When NbWRuC3 (space group Cm) is calculated with PET-OMAD-S (machine-learned potential), the lowest optical-branch frequency at the BZ center (negative for an imaginary mode) is 181.8 cm⁻¹. When WGe (space group P213) is calculated with HSEsol, the lowest optical-branch frequency at the BZ center (negative for an imaginary mode) is 57.58 cm⁻¹. When Ba2LiO2Br (space group R-3m) is calculated with r2SCAN+D4, the lowest optical-branch frequency at the BZ center (negative for an imaginary mode) is 41.29 cm⁻¹, the average high-frequency dielectric constant is 3.184, the isotropically averaged refractive index n(λ → ∞) is 1.784 and the optical birefringence (extraordinary minus ordinary) is -0.128. We ran r2SCAN on MgCd4S2Se3 (space group R3m) and found that its lowest optical-branch frequency at the BZ center (negative for an imaginary mode) is 25.46 cm⁻¹, its average κL at room temperature is 6.082 W m⁻¹ K⁻¹, its lattice contribution to the thermal conductivity normal to the c axis at room temperature is 6.688 W m⁻¹ K⁻¹ and its κl,avg (300 K, no isotope scattering) is 6.217 W m⁻¹ K⁻¹.